Simulation summary

Crystal	Space group	Functional	Debye sound velocity [km/s]	Highest acoustic velocity v_max over all propagation directions [km/s]	Minimum sound velocity over all directions [km/s]	Polycrystalline specific acoustic impedance ρv_L [MRayl]	Cahill's glass limit of the phonon thermal conductivity at 300 K [W/(m K)]
CuGaGe4Ni4Ti5	R3m	r²SCAN	4.05	6.54	3.37	42.4	1.07